r2SCAN meta-GGA run on MoSn₂ (P6₂22) finished: heat of formation = 0.22 eV atom⁻¹
PBE+D3(BJ) run on calcium nitride chloride (P3̄m1) finished: heat of formation = -1.69 eV atom⁻¹